Computed values

formula	case	functional	mean bond length d_Si–P from the second Si of the defect pair to its 4 nearest P atoms (64-atom host supercell, 1×1×1 k-mesh) [Å]	interatomic distance d_Si–P averaged over 4 P atoms adjacent to one member of the defect's Si pair (single-k-point calculation, 64-site supercell) [Å]
cubic gallium(III) phosphide	complex formed by Si substituting for Ga and Si substituting for Ga, charge state +1, C_2v symmetry	PBEsol at r²SCAN's lattice	2.296	2.295